Computed values

Formula	System	Theory	Remark	σ_peak (O K-edge absorption, 1st of 5 peaks) [Mb]	σ_peak (O K-edge, 2nd of 5 peaks) [Mb]	O K-edge absorption cross section at the 3rd of 5 peaks [Mb]	σ_peak (O K-edge, peak 4 of 5) [Mb]	σ_peak (O K-edge, peak 5 of 5) [Mb]
InGaZnO4 (amorphous)	O atom (neighbours Ga at 1.91 Å (which has 5 O), In at 2.11 Å (5 O), In at 2.15 Å (6 O); 2.41 Å from the defect) at an O vacancy (charge 0; the missing O was bonded to 1 In and 3 Ga; nearest metals Ga at 1.8 Å, Ga at 2.3 Å, Ga at 2.3 Å, In at 2.4 Å and Ga at 3.6 Å), 1 eV broadening, energies calibrated against the measured ZnO peak	LAK with a full core hole on r2SCAN geometries	not checked against measurements; a learned potential made the glass; it may ionize in a larger cell	0.95	0.78	0.73	0.55	0.36